Simulation summary

At the PET-OMAD-S (machine-learned potential) level, Cu$_{3}$Zn$_{3}$P$_{4}$ (No. 215) shows an energy of formation of 0.04 eV/atom.
According to DFT (PBEsol), Na2NiAlF7 (Imma) has an energy of formation of -2.78 eV/atom.
At the r2SCAN meta-GGA level, GaAl$_{2}$B$_{2}$N$_{5}$ (No. 160) (ordered, space group R3m, 12% unlike pairs) shows an energy of formation of -0.95 eV/atom.
According to AM05, Ga$_{3}$AlPAs$_{3}$ (No. 8) has an energy of formation of -0.38 eV/atom.
According to PET-OMat-S (machine-learned potential), Ni3AgMg4 (Cmmm) has an energy of formation of -0.16 eV/atom.
According to DFT-LDA, marcasite chromium diantimonide (remark: not the ground state) has an energy of formation of 0.18 eV/atom.
According to PET-MAD-S 1.6 (machine-learned potential), Pb2SiGe3 (P3m1) has an energy of formation of 0.27 eV/atom.
At the DFT (PBEsol) level, chalcopyrite AgInSe2 (I-42d) (remark: doubtful: it includes the strain energy of another functional's geometry) shows an energy of formation of -0.35 eV/atom. Experimentally, it has a formation enthalpy of -241.8 kJ/mol.
According to DFT (PBE), Sc$_{3}$Y$_{2}$N$_{5}$ (No. 166) (remark: doubtful: it includes the strain energy of another functional's geometry) has an energy of formation of -1.86 eV/atom.
According to PBE+D3(BJ), LiAlF$_{4}$ (lithium tetrafluoroaluminate) (No. 166) has an energy of formation of -3.35 eV/atom.
At the PET-OMAD-S (machine-learned potential) level, Ga$_{2}$AlSb$_{3}$ (No. 156) (ordered, space group P3m1, 33% unlike pairs) shows an energy of formation of -0.12 eV/atom.
At the PET-OMat-S (machine-learned potential) level, NiCu$_{2}$Al$_{6}$ (No. 164) shows an energy of formation of -0.28 eV/atom.
At the DFT (PBEsol) level, ordered Ga$_{0.25}$Al$_{0.75}$N (No. 156) shows an energy of formation of -1.29 eV/atom.
At the DFT-LDA level, Cd$_{2}$VAsO$_{7}$ (No. 12) (ordered, space group C2/m, 0% unlike pairs) shows an energy of formation of -1.81 eV/atom.
At the DFT-LDA level, MnCoNi$_{6}$ (No. 123) (remark: doubtful: it includes the strain energy of another functional's geometry) shows an energy of formation of 0.00 eV/atom.
According to DFT (PBEsol), W$_{3}$Re (No. 71) has an energy of formation of 0.05 eV/atom.
According to optB88-vdW, KCo$_{2}$In$_{9}$ (No. 191) has an energy of formation of -0.08 eV/atom.
At the DFT (PBE) level, Au$_{4}$TiS$_{4}$ (No. 121) shows an energy of formation of -0.25 eV/atom.
At the r2SCAN meta-GGA level, WSe$_{3}$ (tungsten triselenide) (No. 130) (remark: doubtful: it includes the strain energy of another functional's geometry) shows an energy of formation of -0.14 eV/atom.
According to r2SCAN meta-GGA, Ni4GeSi3 (Pm) (remark: doubtful: it includes the strain energy of another functional's geometry) has an energy of formation of -0.41 eV/atom.
According to DFT-LDA, ZrTaSi$_{4}$ (No. 22) has an energy of formation of -0.60 eV/atom.
According to r²SCAN+rVV10, Co2PtNi2 (R-3m) (remark: doubtful: it includes the strain energy of another functional's geometry) has an energy of formation of 0.05 eV/atom.
According to MACE-MPA-0 (machine-learned potential), ordered Mg$_{0.4}$Zn$_{0.6}$O (No. 8) has an energy of formation of -2.04 eV/atom.
At the PBE+U level, Li$_{2}$NiTa$_{2}$O$_{7}$ (No. 63) shows an energy of formation of -2.69 eV/atom.